DFT results

compound  system  theory  remark  result
Q³ α-cristobalite SiO2(101) surface (4.9 SiOH nm⁻²)  band of the symmetric C-H stretch of CH3 bonded to C (mixed with the symmetric C-H stretch of CH2 bonded to two C; one mode per cell) at the reacting site after the step O-H* + Si(nPr)Cl3 → O-Si(nPr)Cl2* + HCl, cell covering 1.6 square nanometres  DFT-PBEsol  not checked against measurements; the product may have lower forms; rough, from few k-points  total in-plane IR intensity per cell (both components added) 18 km/mol
β-Si3N4(0001) with 6.0 NH2 and 6.0 NH per nm²  band of the symmetric N-H stretch of hydrogen-bonded NH2 bonded to Hf and Si (one mode per cell) at the reacting site before the step N-HfCl3* + NH3 → N-HfCl2(NH2)* + HCl (earlier: HfCl4 binds at N-H and loses Cl as HCl), 1.5 nm² cell  DFT-PBEsol  not checked against measurements; rough, from few k-points  total in-plane IR intensity per cell (both components added) 170 km/mol
surface-hydroxylated α-Al2O3(0001) with bridge-bonded OH at an areal density of 15.3 nm⁻²  band of the skeletal bend at C bonded to three C (2 modes per cell) at the reacting site after the step O-H* + Hf(MeCp)2Me(OMe) → O-Hf(MeCp)2(OMe)* + CH4, cell covering 1.4 square nanometres  rev-vdW-DF2  not checked against measurements; the product may have lower forms  out-of-plane IR intensity per cell 8.1 km/mol
bare Si(001)-2×1  band of the bend of SiH bonded to three Si (2 modes per cell) at the reacting site after the step Si2H6(g) → Si2H5* + H* (at neighbouring atoms of two dimers in one row (bare Si and bare Ge)), cell covering 2.4 square nanometres  DFT-PBEsol  not checked against measurements; the product may have lower forms  out-of-plane IR intensity per cell 0.0 km/mol
Ge(100)-(2×1) with coadsorbed OH and H (one pair per dimer, all OH along one edge of the dimer row)  band of the Ge-O stretch of OH bonded to Ge (4 modes per cell), cell covering 1.3 square nanometres  DFT-PBEsol  not checked against measurements; rough, from few k-points  total in-plane IR intensity per cell (both components added) 120 km/mol
AlN(10-10) with 1 ML NH2 atop surface Al and 1 ML H atop surface N (one per site)  band of the antisymmetric deformation of CH3 bonded to Si (6 modes per cell) at the reacting site after the step N-H* + SiMe3(NMe2) → N-SiMe3* + HNMe2, cell covering 0.9 square nanometres  r²SCAN+rVV10  not checked against measurements; the product may have lower forms  out-of-plane IR intensity per cell 11 km/mol
fluorinated monoclinic HfO2(-111), with 18.3 F per nm²  band of the antisymmetric Hf-F stretch of F bonded to three Hf (mixed with the Hf-F stretch of F bonded to two Hf; 3 modes per cell), cell covering 1.3 square nanometres  DFT-PBEsol  not checked against measurements  out-of-plane IR intensity per cell 4.4 km/mol
hydroxylated bixbyite In2O3(111) surface with 3.4 bridging OH/nm²  band of the skeletal bend at OH bonded to three In (mixed with the skeletal bend at In bonded to six O; one mode per cell) at the reacting site after the step O-H* + HfCl4 → O-HfCl3* + HCl, cell covering 1.8 square nanometres  rev-vdW-DF2  not checked against measurements; noisy force constants; the product may have lower forms; less sure, as it couples to atoms that were held  out-of-plane IR intensity per cell 4.3 km/mol
amorphous InGaZnO4 slab bearing 6.9 OH per square nanometer of surface  band of the Ga-O stretch of OH bonded to Ga (mixed with the bend of OH bonded to two Zn; the lower in wavenumber of 2 such; one mode per cell), cell covering 1.2 square nanometres  DFT-PBEsol  not checked against measurements; one small patch, and a learned potential made the glass  out-of-plane IR intensity per cell 0.5 km/mol
amorphous Ta2O5 with 4.7 OH per nm²  band of the bend of OH bonded to Ta (the highest in wavenumber of 3 such; one mode per cell), 1.3 nm² cell  rev-vdW-DF2  not checked against measurements; one small patch, and a learned potential made the glass  out-of-plane IR intensity per cell 82 km/mol